{"formula": "SrRu2P2", "sg": "I4/mmm", "case": "neutral B interstitial, 25-atom cell", "xc": "r2SCAN+SOC", "electronic density of states near the Fermi level (within about 0.4 eV) [states/eV per atom]": 0.328}
{"formula": "r-TiAl2", "xc": "optB88-vdW", "electronic density of states near the Fermi level (within about 0.4 eV) [states/eV per atom]": 0.462}
{"formula": "TiCu2Sb", "sg": "#123", "case": "Ge_Sb, 1 in every 8 substituted", "xc": "PBEsol", "electronic density of states near the Fermi level (within about 0.4 eV) [states/eV per atom]": 0.477}
{"formula": "ordered SrZn2In0.5Al1.5", "sg": "#115", "case": "Al_Zn^0 (site 1 of 3), supercell size: 30 atoms", "xc": "PBEsol", "electronic density of states near the Fermi level (within about 0.4 eV) [states/eV per atom]": 0.356}
{"formula": "La2Co2GeSi", "sg": "P4mm", "case": "neutral Si interstitial, 24-atom cell", "xc": "r²SCAN", "electronic density of states near the Fermi level (within about 0.4 eV) [states/eV per atom]": 0.608, "spin polarization around the Fermi energy [%]": 2.55, "total magnetization of the cell [Bohr magnetons]": 4.243, "maximum site-projected spin moment [Bohr magnetons]": 1.086}
{"formula": "Ca3Ni2Sn4", "sg": "#12", "case": "Al_Sn (9-fold site), 1 in every 16 substituted", "xc": "PBEsol", "electronic density of states near the Fermi level (within about 0.4 eV) [states/eV per atom]": 0.524}
{"formula": "L12 Ni3Sn", "case": "Y_Sn, 1 in every 8 substituted", "xc": "PBEsol", "electronic density of states near the Fermi level (within about 0.4 eV) [states/eV per atom]": 0.869}
{"formula": "La4SbN2", "sg": "Cmcm", "xc": "PBEsol", "electronic density of states near the Fermi level (within about 0.4 eV) [states/eV per atom]": 0.607}
{"formula": "Ti11PdIr4", "sg": "#9", "case": "two solute atoms far from each other", "xc": "rMS-RPBEl", "electronic density of states near the Fermi level (within about 0.4 eV) [states/eV per atom]": 1.105}
{"formula": "Sr2Au3Ga6", "sg": "#157", "case": "V_Sr^0, supercell size: 33 atoms", "xc": "OFR2", "electronic density of states near the Fermi level (within about 0.4 eV) [states/eV per atom]": 0.414}
{"formula": "Ba2Au3Sn4Ge", "sg": "#115", "case": "Sn_Au^0 (5-fold site), supercell size: 30 atoms", "xc": "HSEsol", "electronic density of states near the Fermi level (within about 0.4 eV) [states/eV per atom]": 0.294}
{"formula": "CsCl-type iron monosilicide", "case": "Ni_Fe, 1 in every 16 substituted", "xc": "rMS-RPBEl", "remark": "doubtful: the average over energy may be far from the value at the Fermi level itself, and can even change the other way", "electronic density of states near the Fermi level (within about 0.4 eV) [states/eV per atom]": 0.358}
{"formula": "LiZr3", "sg": "I4/mmm", "xc": "HSE06", "electronic density of states near the Fermi level (within about 0.4 eV) [states/eV per atom]": 0.891}
{"formula": "Ba2IrO4", "sg": "#139", "xc": "BEEF-vdW", "electronic density of states near the Fermi level (within about 0.4 eV) [states/eV per atom]": 0.492}
{"formula": "BaSrFe2O6", "sg": "P4/mmm", "case": "neutral Sr vacancy, 40-atom cell", "xc": "AM05", "electronic density of states near the Fermi level (within about 0.4 eV) [states/eV per atom]": 0.354, "spin polarization around the Fermi energy [%]": -19.61, "total magnetization of the cell [Bohr magnetons]": 29.42, "maximum site-projected spin moment [Bohr magnetons]": 2.900}
{"formula": "Mg3ZrIr4", "sg": "#123", "case": "Zr_Mg^0 (site 1 of 3), supercell size: 32 atoms", "xc": "HISS", "electronic density of states near the Fermi level (within about 0.4 eV) [states/eV per atom]": 0.259}
{"formula": "perovskite strontium ferrate(IV)", "case": "Ga_Fe, 1 in every 7 substituted", "xc": "HSE06", "electronic density of states near the Fermi level (within about 0.4 eV) [states/eV per atom]": 0.067, "spin polarization around the Fermi energy [%]": 71.02, "total magnetization of the cell [Bohr magnetons]": 23, "maximum site-projected spin moment [Bohr magnetons]": 3.439}
{"formula": "Ti2NbMn3", "sg": "#123", "case": "V_Mn^0 (next to 4 Nb and 4 Ti), supercell size: 24 atoms", "xc": "r²SCAN", "remark": "doubtful", "electronic density of states near the Fermi level (within about 0.4 eV) [states/eV per atom]": 0.760, "spin polarization around the Fermi energy [%]": -39.23, "total magnetization of the cell [Bohr magnetons]": 8.823, "maximum site-projected spin moment [Bohr magnetons]": 3.208}
{"formula": "Co2PtCu5", "sg": "#65", "xc": "LDA", "electronic density of states near the Fermi level (within about 0.4 eV) [states/eV per atom]": 0.966, "spin polarization around the Fermi energy [%]": -65.51, "maximum site-projected spin moment [Bohr magnetons]": 1.541}
{"formula": "Sr2Pt3GaSi4", "sg": "P-4m2", "case": "neutral Ga-on-Si antisite (site 3 of 3), 30-atom cell", "xc": "TM", "electronic density of states near the Fermi level (within about 0.4 eV) [states/eV per atom]": 0.374}
{"formula": "Ti6PdAu", "sg": "#200", "case": "Cu_Pd, 1 in every 4 substituted", "xc": "r²SCAN", "electronic density of states near the Fermi level (within about 0.4 eV) [states/eV per atom]": 1.121}
{"formula": "Ti2InN", "sg": "R-3m", "xc": "PBEsol", "electronic density of states near the Fermi level (within about 0.4 eV) [states/eV per atom]": 0.596}
{"formula": "D022 NbAl3", "sg": "I4/mmm", "xc": "HSE06", "electronic density of states near the Fermi level (within about 0.4 eV) [states/eV per atom]": 0.127}
{"formula": "CaNb2Ru3", "sg": "P4/mmm", "case": "Ir substituting for Ru (14-fold site), 1 in 12", "xc": "HSE06", "electronic density of states near the Fermi level (within about 0.4 eV) [states/eV per atom]": 0.512}
{"formula": "Sc2C (discandium carbide)", "sg": "#166", "case": "V_Sc^0, supercell size: 36 atoms", "xc": "PBEsol", "electronic density of states near the Fermi level (within about 0.4 eV) [states/eV per atom]": 0.764}
{"formula": "ordered Ge2.5Si2.5C", "sg": "#1", "case": "P_Si (site 5 of 5), 1 in every 10 substituted", "xc": "vdW-DF2", "electronic density of states near the Fermi level (within about 0.4 eV) [states/eV per atom]": 0.224}
{"formula": "Ru3Rh2Co5", "sg": "#156", "case": "Fe_Ru (site 3 of 3), 16.7% Fe doping", "xc": "N12", "remark": "doubtful", "electronic density of states near the Fermi level (within about 0.4 eV) [states/eV per atom]": 1.298, "spin polarization around the Fermi energy [%]": -11.66, "total magnetization of the cell [Bohr magnetons]": 12.51, "maximum site-projected spin moment [Bohr magnetons]": 2.471}
{"formula": "PrCo2Si2", "sg": "#139", "xc": "MVS", "remark": "doubtful: the cells may be in different spin or electronic states, so their differences needn't come from the stated change", "electronic density of states near the Fermi level (within about 0.4 eV) [states/eV per atom]": 1.206, "spin polarization around the Fermi energy [%]": 52.65}
{"formula": "Pd3Al", "sg": "Pm-3m", "xc": "r2SCAN+rVV10", "electronic density of states near the Fermi level (within about 0.4 eV) [states/eV per atom]": 0.695}
{"formula": "PdSe2", "sg": "Pa-3", "xc": "r2SCAN+SOC", "electronic density of states near the Fermi level (within about 0.4 eV) [states/eV per atom]": 0.545}
{"formula": "Ti2IrCo", "sg": "#166", "xc": "LDA", "electronic density of states near the Fermi level (within about 0.4 eV) [states/eV per atom]": 1.017, "maximum site-projected spin moment [Bohr magnetons]": 0.921}
{"formula": "Hf5AlSn2", "sg": "#15", "case": "V_Hf^0 (15-fold site), supercell size: 32 atoms", "xc": "HSE12s", "electronic density of states near the Fermi level (within about 0.4 eV) [states/eV per atom]": 0.647}